Computed values

cubic InP (F-43m) (under (110)[1-10] shear, all other stress components relaxed) was studied in GGA-PBEsol, where its τ_true at shear strain γ = 42% equals 4.53 GPa and its τ_true at shear strain γ = 45.5% equals 4.41 GPa.
Within r²SCAN, cubic Rh (Fm-3m) ((111)[11-2] shear with a fixed superimposed hydrostatic pressure of 8 GPa, other stresses relaxed to their hydrostatic values, stress and strain in excess of the hydrostatic preload) is found to have a τ_true at shear strain γ = 1.4% of 2.16 GPa, a τ_true at shear strain γ = 3.5% of 5.19 GPa, a τ_true at shear strain γ = 7% of 9.44 GPa, a τ_true at shear strain γ = 10.5% of 12.4 GPa, a τ_true at shear strain γ = 12.2% of 13.3 GPa and a τ_true at shear strain γ = 14% of 13.6 GPa.
Within r²SCAN, cubic Ge (Fd-3m) (under (111)[11-2] shear, all other stress components relaxed) is found to have a τ_true at shear strain γ = 21% of 5.97 GPa, a τ_true at shear strain γ = 24.5% of 6.16 GPa, a τ_true at shear strain γ = 28% of 6.21 GPa, a τ_true at shear strain γ = 31.5% of 6.26 GPa, a τ_true at shear strain γ = 35% of 6.19 GPa and a τ_true at shear strain γ = 38.5% of 6.00 GPa.
Within r²SCAN, cubic Si (Fd-3m) (under (111)[11-2] shear, all other stress components relaxed) is found to have a τ_true at shear strain γ = 1.4% of 0.83 GPa, a τ_true at shear strain γ = 3.5% of 2.03 GPa, a τ_true at shear strain γ = 7% of 3.87 GPa, a τ_true at shear strain γ = 10.5% of 5.42 GPa, a τ_true at shear strain γ = 14% of 6.63 GPa and a τ_true at shear strain γ = 17.5% of 7.49 GPa.
Within RPBE, cubic Ir (Fm-3m) (under (001)[100] shear, all other stress components relaxed) (remark: past the first instability in r2SCAN) is found to have a τ_true at shear strain γ = 12.2% of 23.5 GPa, a τ_true at shear strain γ = 14% of 24.0 GPa, a τ_true at shear strain γ = 15.8% of 23.4 GPa and a τ_true at shear strain γ = 17.5% of 21.5 GPa.
cubic W (Im-3m) (under (110)[1-10] shear, all other stress components relaxed) was studied in GGA-PBEsol, where its τ_true at shear strain γ = 17.5% equals 19.4 GPa, its τ_true at shear strain γ = 19.2% equals 18.9 GPa and its τ_true at shear strain γ = 21% equals 17.8 GPa.
ZrB2 (P6/mmm) (AlB2-type structure, in shear on (11-22) along [11-2-3], other stresses relaxed) was studied in RPBE (remark: past the first instability in r2SCAN), where its τ_true at shear strain γ = 21% equals 32.9 GPa, its τ_true at shear strain γ = 24.5% equals 37.0 GPa, its τ_true at shear strain γ = 28% equals 40.4 GPa, its τ_true at shear strain γ = 31.5% equals 42.7 GPa, its τ_true at shear strain γ = 35% equals 43.4 GPa and its τ_true at shear strain γ = 38.5% equals 41.9 GPa.
An ordered substitutional alloy with B occupying 1/8 of the Ga sites in GaAs (F-43m) (electrically neutral F-43m cell of Ga7BAs8, shear loading along [11-2] on (111), fully relaxed apart from the imposed shear) was studied in GGA-PBEsol, where its τ_true at shear strain γ = 21% equals 4.96 GPa, its τ_true at shear strain γ = 24.5% equals 5.10 GPa, its τ_true at shear strain γ = 28% equals 5.08 GPa and its τ_true at shear strain γ = 31.5% equals 4.99 GPa.
Within GGA-PBEsol, hexagonal TaN (P-6m2) (WC structure, sheared on the (11-22) plane in the [-1-123] direction, all other stresses zero) is found to have a τ_true at shear strain γ = 21% of 63.5 GPa, a τ_true at shear strain γ = 24.5% of 70.7 GPa, a τ_true at shear strain γ = 28% of 73.3 GPa, a τ_true at shear strain γ = 29.8% of 72.3 GPa and a τ_true at shear strain γ = 31.5% of 68.3 GPa.
Within RPBE, an ordered substitutional alloy with C occupying 1/8 of the Al sites in AlN (P63mc) (hexagonal wurtzite, P3m1-symmetric Al7CN8 cell with no net charge, shear deformation in the (10-10)[-12-10] system, otherwise stress-free) is found to have a τ_true at shear strain γ = 1.4% of 1.48 GPa, a τ_true at shear strain γ = 3.5% of 3.70 GPa, a τ_true at shear strain γ = 7% of 7.29 GPa, a τ_true at shear strain γ = 10.5% of 10.6 GPa, a τ_true at shear strain γ = 14% of 13.5 GPa and a τ_true at shear strain γ = 17.5% of 15.8 GPa.
monoclinic HfO2 (P21/c) (baddeleyite structure, a < b < c, β = 100°, (110)[00-1] shear, all other stress components relaxed) was studied in r²SCAN, where its τ_true at shear strain γ = 1.4% equals 1.28 GPa, its τ_true at shear strain γ = 3.5% equals 3.18 GPa, its τ_true at shear strain γ = 7% equals 6.17 GPa, its τ_true at shear strain γ = 8.8% equals 7.48 GPa, its τ_true at shear strain γ = 10.5% equals 8.45 GPa and its τ_true at shear strain γ = 11.3% equals 8.65 GPa.
An ordered substitutional alloy with Al occupying 1/2 of the Ga sites in GaN (P63mc) (wurtzite, charge-neutral GaAlN2 cell, space group P3m1, Al occupying entire (0001) planes, (10-10)[-12-10] shear with all other stress components relaxed) was studied in RPBE, where its τ_true at shear strain γ = 21% equals 17.7 GPa, its τ_true at shear strain γ = 24.5% equals 18.6 GPa, its τ_true at shear strain γ = 26.3% equals 18.7 GPa, its τ_true at shear strain γ = 28% equals 18.6 GPa, its τ_true at shear strain γ = 29.8% equals 18.3 GPa and its τ_true at shear strain γ = 31.5% equals 17.5 GPa.